Formula  Case  Method  Remark  Mean ICOHP of the intact back bonds to N, O before the modification (surface Hf bonded to 1 Cl of the added atoms) [eV]  Mean ICOHP of the intact back bonds to N, O after the modification (surface Hf bonded to 1 Cl of the added atoms) [eV]
aminated monoclinic HfO2(001) (3.8 bridging NH2/nm², 3.8 bridging OH/nm²) after adsorption of 7.6 HCl/nm²  1.05 nm² cell  r²SCAN+rVV10  a rebuilt layer, which a real surface needn't reach; from a provisional projection; the starting surface has a lower form  -4.55  -4.73